Rh2GeP (P21/c) was studied in r2SCAN meta-GGA, where its absorption of a small sphere in water (400 to 700 nm) equals 9.9 μm²/μm³ and its absorption of a small sphere in water (700 to 1350 nm) equals 2.8 μm²/μm³.